HSE06 hybrid DFT run on Al4ZnAs4Te (No. 160) finished: volume per atom = 24 Å³/atom
MEAM (force field) run on CuCo (No. 156), under 2 GPa finished: volume per atom = 11 Å³/atom
PET-OMat-S+D3(BJ) (machine-learned potential) run on CCl2Se4 (No. 33) finished: volume per atom = 25 Å³/atom
r2SCAN meta-GGA run on BeMg4Te5 (I-4) finished: volume per atom = 31 Å³/atom